monoclinic ZrO2 in P21/c, Cl on O's site, charge 0, spin 1/2, on the O site with 3 Zr at a mean 2.09 Å, about C1 symmetry, nucleus: Zr with 7 O at 2.06 to 2.30 Å, 5.58 Å from the atom with the most spin / r²SCAN on HSE06 geometries (remark: hardly checked against measurements for such a metal; the orbital term is left out, and may be large; the isotropic part lacks core polarization; in a test radical the isotropic part was over 25% off the all-electron value) / Zr-91 spin-dipolar hyperfine constant A_dip (A∥ = A_iso + 2A_dip): 0.35 MHz